Calculated properties

RPBE+D4 predicts that diffusion of chlorine in bulk iridium (remark: the same calculation in r2SCAN missed its lab check) has a migration barrier of the Cl_Ir–V_Ir complex of 3.41 eV.